First-principles data

With transition-state theory on optB88-vdW//r2SCAN+rVV10, we obtain for the reaction Hf(MeCp)2Me(OMe) → C14H19HfO* + H* (by C-H scission; Hf(MeCp)2Me(OMe) = methoxo(methyl)bis(methylcyclopentadienyl)hafnium) on bare (110) face of tungsten (1.13 nm² cell, gas at 10 Pa) (remark: r2SCAN+rVV10 missed its lab check on sticking probabilities; crowded by its periodic images; the adsorbed molecule has a nearly broken bond; with estimated vibrations) a log10 of the net rate per site in s⁻¹, ignoring competing reactions (150 °C) of 4.1, a log10 of the net rate per site in s⁻¹, ignoring competing reactions (250 °C) of 4.1, a log10 of the net rate per site in s⁻¹, ignoring competing reactions (350 °C) of 4.0 and a log10 of the net rate per site in s⁻¹, ignoring competing reactions (450 °C) of 4.0.
Calculations on the reaction [C6H6N]* + HfCp2Cl2 → Cl* + [C6H6N]Hf(C5H5)2Cl* (HfCp2Cl2 = dichlorobis(cyclopentadienyl)hafnium) at a full inhibitor layer of aniline (bound by aniline → C6H6N* + ½ H2; 1.9 per nm²) on bare (0001) face of ruthenium (1.57 nm² cell, gas at 10 Pa) with transition-state theory on r2SCAN+rVV10 (remark: not checked against measurements; the product can fall back, so it assumes a further step that takes 1 s; with estimated vibrations) yield a log10 of the net rate per site in s⁻¹, ignoring competing reactions (150 °C) of 2.6, a log10 of the net rate per site in s⁻¹, ignoring competing reactions (250 °C) of -0.6 and a log10 of the net rate per site in s⁻¹, ignoring competing reactions (350 °C) of -2.8.
Calculations on the reaction RuCp2 → C10H9Ru* + H* (by C-H scission, with the H going to the surface's N; RuCp2 = bis(cyclopentadienyl)ruthenium) at a full inhibitor layer of butanethiol (bound by BuSH → C4H9S* + ½ H2; 5.6 per nm²), less one molecule per cell, on bare TiN(100) (1.78 nm² cell, gas at 10 Pa) with transition-state theory on rev-vdW-DF2//r2SCAN+rVV10 (remark: not checked against measurements; a higher saddle may lie on the way; an unconfirmed saddle; other bonds change too; the product can fall back, so it assumes a further step that takes 1 s; the reference layer relaxed to a lower form; with estimated vibrations) yield a log10 of the net rate per site in s⁻¹, ignoring competing reactions (150 °C) of -43.5, a log10 of the net rate per site in s⁻¹, ignoring competing reactions (250 °C) of -37.5 and a log10 of the net rate per site in s⁻¹, ignoring competing reactions (350 °C) of -33.4.
With transition-state theory on r2SCAN+rVV10, we obtain for the reaction N-H* + Ru(EtCp)2 → N-Ru(EtCp)* + EtCpH (Ru(EtCp)2 = bis(ethylcyclopentadienyl)ruthenium) at a full inhibitor layer of HCOOH (bound by HCOOH + NH2* → CHO2* + NH3; 4.3 per nm²) on amorphous Si3N4, surface groups: 4.3 NH2/nm² + 4.3 NH/nm² (1.16 nm² cell, gas at 10 Pa) (remark: not checked against measurements; its edge-sharing tetrahedra may be unusually reactive; one patch of a glass that a learned potential made; the slab has a lower form; with estimated vibrations) a log10 of the net rate per site in s⁻¹, ignoring competing reactions (150 °C) of -23.4, a log10 of the net rate per site in s⁻¹, ignoring competing reactions (250 °C) of -19.1 and a log10 of the net rate per site in s⁻¹, ignoring competing reactions (350 °C) of -16.2.
With transition-state theory on optB88-vdW//r2SCAN+rVV10, we obtain for the reaction MoCl5 → MoCl4* + Cl* at a full inhibitor layer of 3-hexyne (bound by hexyne → C6H9* + ½ H2; 3.3 per nm²), less one molecule per cell, on bare (110) face of molybdenum (1.54 nm² cell, gas at 10 Pa) (remark: not checked against measurements; an unconfirmed saddle; other bonds change too; the product can fall back, so it assumes a further step that takes 1 s; with estimated vibrations) a log10 of the net rate per site in s⁻¹, ignoring competing reactions (250 °C) of 3.4, a log10 of the net rate per site in s⁻¹, ignoring competing reactions (400 °C) of 2.7 and a log10 of the net rate per site in s⁻¹, ignoring competing reactions (550 °C) of 2.2.
With transition-state theory on HSE06-D3(BJ)//r2SCAN+rVV10, we obtain for the reaction OH* + HCOOH → O2CH* + H2O on methylated amorphous SiO2 (a model of SiOCH), with 2.8 Si-CH3 and 1.4 OH per nm² (1.45 nm² cell, gas at 10 Pa) (remark: r2SCAN+rVV10 missed its lab check on sticking probabilities; one patch of a glass that a learned potential made; the saddle covers only part of the step; the slab may have a lower form) a log10 of the net rate per site in s⁻¹, ignoring competing reactions (150 °C) of -4.0, a log10 of the net rate per site in s⁻¹, ignoring competing reactions (250 °C) of -3.4, a log10 of the net rate per site in s⁻¹, ignoring competing reactions (350 °C) of -3.0 and a log10 of the net rate per site in s⁻¹, ignoring competing reactions (450 °C) of -2.7.
With transition-state theory on optB88-vdW//r2SCAN+rVV10, we obtain for the reaction O-[C4H12NSi]* + MoCl5 → O-MoCl4* + [C4H12NSi]Cl at a full inhibitor layer of bis(dimethylamino)dimethylsilane (bound by SiMe2(NMe2)2 + H* → SiC4H12N* + C2H7N; 1.8 per nm²), less one molecule per cell, on amorphous Al2O3 film surface with an areal OH density of 7.2/nm² (1.11 nm² cell, gas at 10 Pa) (remark: not checked against measurements; an unconfirmed saddle; one patch of a glass that a learned potential made; other bonds change too; the slab has a lower form; with estimated vibrations) a log10 of the net rate per site in s⁻¹, ignoring competing reactions (250 °C) of 4.1, a log10 of the net rate per site in s⁻¹, ignoring competing reactions (400 °C) of 4.1 and a log10 of the net rate per site in s⁻¹, ignoring competing reactions (550 °C) of 4.0.
Calculations on the reaction Hf(NMe2)4 → Hf(NMe2)3* + NMe2* (Hf(NMe2)4 = tetrakis(dimethylamido)hafnium) at a full inhibitor layer of butanethiol (bound by BuSH → C4H9S* + ½ H2; 6.1 per nm²), less one molecule per cell, on bare Cu(111) (1.48 nm² cell, gas at 10 Pa) with transition-state theory on rev-vdW-DF2//r2SCAN+rVV10 (remark: not checked against measurements; a surface atom is drawn up, over an unknown barrier; from a constrained structure, not a true saddle; its electronic state is in doubt; the final products' energy is unknown; with estimated vibrations) yield a log10 of the net rate per site in s⁻¹, ignoring competing reactions (150 °C) of -50.0, a log10 of the net rate per site in s⁻¹, ignoring competing reactions (250 °C) of -41.5 and a log10 of the net rate per site in s⁻¹, ignoring competing reactions (350 °C) of -35.6.
Calculations on the reaction Hf(NMe2)4 → HfC8H24N4(H)* (in which the surface's O-H bond parts, with what it took from the surface in brackets; Hf(NMe2)4 = tetrakis(dimethylamido)hafnium) at a full inhibitor layer of methanesulfonic acid (bound by MeSO3H + OH* → CH3SO3* + H2O; 4.2 per nm²) on amorphous HfO2 with 6.7 OH per nm² (1.19 nm² cell, gas at 10 Pa) with transition-state theory on HSE06-D3(BJ)//r2SCAN+rVV10 (remark: not checked against measurements; a product has no bond to the surface, and might desorb; one patch of a glass that a learned potential made; other bonds change too; the product can fall back, so it assumes a further step that takes 1 s; with estimated vibrations) yield a log10 of the net rate per site in s⁻¹, ignoring competing reactions (150 °C) of -15.5, a log10 of the net rate per site in s⁻¹, ignoring competing reactions (250 °C) of -15.6 and a log10 of the net rate per site in s⁻¹, ignoring competing reactions (350 °C) of -16.5.